Simulation summary

[r2SCAN] a-In–Ga–Zn–O with cation ratio In:Ga:Zn = 2:1:2, 10 non-hydroxyl O atoms (those within 4 Å of the defect) at interstitial H (charge +1; as a hydroxyl; nearest metals Zn at 2.4 Å, Zn at 2.5 Å, Zn at 2.5 Å, In at 2.6 Å and In at 3.0 Å) (remark: not checked against measurements; a learned potential made the glass; includes a lasting rearrangement of the glass; without the cell's charged background, about 0.2 eV higher per unit of positive charge): average initial-state O 1s core-level binding energy shift relative to the same atoms in the defect-free structure = -0.05 eV
[r2SCAN] amorphous indium zinc oxide with an atomic In:Zn ratio of 1:5, 12 O atoms (those within 4 Å of the defect) at an O vacancy (charge 0; the missing O was bonded to 2 In and 2 Zn; nearest metals In at 1.5 Å, Zn at 2.0 Å, In at 2.5 Å, Zn at 2.5 Å and Zn at 3.3 Å) (remark: not checked against measurements; a learned potential made the glass; includes a lasting rearrangement of the glass): average initial-state O 1s core-level binding energy shift relative to the same atoms in the defect-free structure = 0.13 eV
[r2SCAN] a-In–Ga–Zn–O with cation ratio In:Ga:Zn = 4:1:1, 11 O atoms (those within 4 Å of the defect) at an O vacancy (charge +2; the missing O was bonded to 2 In and 1 Ga; nearest metals Ga at 2.2 Å, In at 2.3 Å, In at 2.4 Å, Zn at 3.0 Å and In at 3.0 Å) (remark: not checked against measurements; a learned potential made the glass; includes a lasting rearrangement of the glass; without the cell's charged background, about 0.2 eV higher per unit of positive charge): average initial-state O 1s core-level binding energy shift relative to the same atoms in the defect-free structure = 0.14 eV
[r2SCAN] amorphous indium zinc oxide with an atomic In:Zn ratio of 2:1, 12 O atoms (those within 4 Å of the defect) at an O vacancy (charge +2; the missing O was bonded to 2 In and 2 Zn; nearest metals Zn at 2.0 Å, In at 2.2 Å, Zn at 2.3 Å, In at 2.4 Å and In at 3.6 Å) (remark: not checked against measurements; a learned potential made the glass; includes a lasting rearrangement of the glass; without the cell's charged background, about 0.2 eV higher per unit of positive charge): average initial-state O 1s core-level binding energy shift relative to the same atoms in the defect-free structure = 0.04 eV